Calculated properties

PBE run on lutetium carbide Lu2C [R-3m, No. 166] finished: μ_0M = 0.03 T, magnitude of the spin polarization at the Fermi level = 31 %
RPBE run on Ti4VSn3 [P-31m], (0001) surface finished: Cl adsorption energy (RPBE) = -2.07 eV, OH adsorption energy using the revised PBE functional of Hammer, Hansen and Nørskov = -1.89 eV, RPBE adsorption energy of Cl relative to that of OH = -0.18 eV